At the r2SCAN+rVV10 level, Te(10-10) [P3_121] with a Ti2O(0001) [P-3m1] overlayer shows a minimum distance across the interface d_min of 2.56 Å and an interface dipole Δ of 0.15 eV.
According to r2SCAN+rVV10, Ca4As2O(001) [I4/mmm] with a CoPt(101) [P4/mmm] overlayer has a minimum distance across the interface d_min of 2.65 Å and an interface dipole Δ of 2.49 eV.
At the r2SCAN+rVV10 level, La2O2S(0001) [P-3m1] with a FeAl6(111) [Cmcm] overlayer shows a minimum distance across the interface d_min of 1.81 Å and an interface dipole Δ of 1.94 eV.
At the r2SCAN+rVV10 level, Sc2O3(100) [Ia-3] with a TiSi(210) [Pnma] overlayer shows a minimum distance across the interface d_min of 1.86 Å and an interface dipole Δ of 2.59 eV.